Calculated properties

When AgMg$_{2}$AlSe$_{4}$ (silver magnesium aluminum selenide) (I$\bar{4}$2m, No. 121) is calculated with r²SCAN+rVV10, the √⟨u²⟩ per Cartesian component for Ag at 298 K is 0.171 Å, the √⟨u²⟩ per Cartesian component for Mg at 298 K is 0.127 Å, the √⟨u²⟩ per Cartesian component for Al at 298 K is 0.109 Å and the √⟨u²⟩ per Cartesian component for Se at 298 K is 0.118 Å.

When β-VO(SO$_{4}$) is calculated with r²SCAN+U, the √⟨u²⟩ per Cartesian component for V at 298 K is 0.071 Å, the √⟨u²⟩ per Cartesian component for S at 298 K is 0.070 Å and the √⟨u²⟩ per Cartesian component for O at 298 K is 0.103 Å.

When Tl$_{2}$AcPu$_{3}$O$_{12}$ (thallium actinium plutonium oxide) (R$\bar{3}$m, No. 166) is calculated with r2SCAN, the √⟨u²⟩ per Cartesian component for Tl at 298 K is 0.174 Å, the √⟨u²⟩ per Cartesian component for Ac at 298 K is 0.099 Å, the √⟨u²⟩ per Cartesian component for Pu at 298 K is 0.082 Å and the √⟨u²⟩ per Cartesian component for O at 298 K is 0.122 Å.

We ran r2SCAN on MgTeO4 (P2/c) and found that its √⟨u²⟩ per Cartesian component for Mg at 298 K is 0.073 Å, its √⟨u²⟩ per Cartesian component for Te at 298 K is 0.053 Å and its √⟨u²⟩ per Cartesian component for O at 298 K is 0.073 Å.

When Li4SrN2 (I41/amd) is calculated with r2SCAN, the √⟨u²⟩ per Cartesian component for Li at 298 K is 0.117 Å, the √⟨u²⟩ per Cartesian component for Sr at 298 K is 0.093 Å and the √⟨u²⟩ per Cartesian component for N at 298 K is 0.095 Å.

We ran r2SCAN on SrCuCr$_{2}$O$_{8}$ (strontium copper chromium oxide) (P$\bar{1}$, No. 2) and found that its √⟨u²⟩ per Cartesian component for Sr at 298 K is 0.138 Å, its √⟨u²⟩ per Cartesian component for Cu at 298 K is 0.098 Å, its √⟨u²⟩ per Cartesian component for Cr at 298 K is 0.086 Å and its √⟨u²⟩ per Cartesian component for O at 298 K is 0.115 Å.

We ran r²SCAN+rVV10 on Sr$_{2}$TeSe (R$\bar{3}$m, No. 166) and found that its √⟨u²⟩ per Cartesian component for Sr at 298 K is 0.103 Å, its √⟨u²⟩ per Cartesian component for Te at 298 K is 0.100 Å and its √⟨u²⟩ per Cartesian component for Se at 298 K is 0.101 Å.

We ran r2SCAN on the Ru-Al compound Ru$_{2}$Al$_{3}$ (I4/mmm, No. 139) and found that its √⟨u²⟩ per Cartesian component for Ru at 298 K is 0.056 Å and its √⟨u²⟩ per Cartesian component for Al at 298 K is 0.067 Å.

We ran r2SCAN on BiB$_{2}$O$_{4}$F (P3$_{2}$, No. 145) and found that its √⟨u²⟩ per Cartesian component for Bi at 298 K is 0.073 Å, its √⟨u²⟩ per Cartesian component for B at 298 K is 0.072 Å, its √⟨u²⟩ per Cartesian component for O at 298 K is 0.085 Å and its √⟨u²⟩ per Cartesian component for F at 298 K is 0.117 Å.

When adamite (Zn$_{2}$(AsO$_{4}$)(OH)) is calculated with r2SCAN, the √⟨u²⟩ per Cartesian component for Zn at 298 K is 0.098 Å, the √⟨u²⟩ per Cartesian component for H at 298 K is 0.170 Å, the √⟨u²⟩ per Cartesian component for As at 298 K is 0.073 Å and the √⟨u²⟩ per Cartesian component for O at 298 K is 0.104 Å.

We ran r2SCAN on NbNiSi (niobium nickel silicide) (Pnma, No. 62) and found that its √⟨u²⟩ per Cartesian component for Nb at 298 K is 0.058 Å, its √⟨u²⟩ per Cartesian component for Ni at 298 K is 0.068 Å and its √⟨u²⟩ per Cartesian component for Si at 298 K is 0.064 Å.

We ran r²SCAN+U on Sr$_{2}$FeF$_{6}$ (strontium iron fluoride) (P2$_{1}$/c, No. 14) and found that its √⟨u²⟩ per Cartesian component for Sr at 298 K is 0.103 Å, its √⟨u²⟩ per Cartesian component for Fe at 298 K is 0.100 Å and its √⟨u²⟩ per Cartesian component for F at 298 K is 0.121 Å.

We ran r²SCAN+U on KLiMnO2 (C2/m) and found that its √⟨u²⟩ per Cartesian component for K at 298 K is 0.130 Å, its √⟨u²⟩ per Cartesian component for Li at 298 K is 0.108 Å, its √⟨u²⟩ per Cartesian component for Mn at 298 K is 0.093 Å and its √⟨u²⟩ per Cartesian component for O at 298 K is 0.104 Å.

We ran r2SCAN on AlRhF$_{6}$ (aluminum rhodium fluoride) (R$\bar{3}$, No. 148) and found that its √⟨u²⟩ per Cartesian component for Al at 298 K is 0.069 Å, its √⟨u²⟩ per Cartesian component for Rh at 298 K is 0.062 Å and its √⟨u²⟩ per Cartesian component for F at 298 K is 0.090 Å.

We ran r2SCAN on Ba$_{3}$InRuIrO$_{9}$ (P6$_{3}$mc, No. 186) and found that its √⟨u²⟩ per Cartesian component for Ba at 298 K is 0.086 Å, its √⟨u²⟩ per Cartesian component for In at 298 K is 0.059 Å, its √⟨u²⟩ per Cartesian component for Ru at 298 K is 0.058 Å, its √⟨u²⟩ per Cartesian component for Ir at 298 K is 0.057 Å and its √⟨u²⟩ per Cartesian component for O at 298 K is 0.102 Å.

When RbNaS (P4/nmm) is calculated with r²SCAN+rVV10, the √⟨u²⟩ per Cartesian component for Rb at 298 K is 0.149 Å, the √⟨u²⟩ per Cartesian component for Na at 298 K is 0.132 Å and the √⟨u²⟩ per Cartesian component for S at 298 K is 0.121 Å.